Simulation summary

| formula | symmetry | system | method | remark | total energy minus that of the P-31m configuration in which 67% of pairs are unlike [meV per atom] |
|---|---|---|---|---|---|
| Li2TeF6 | P-31m | P-31m-ordered, unlike-pair fraction 33% | WC | doubtful: it includes the strain energy of another functional's geometry | 446.1 |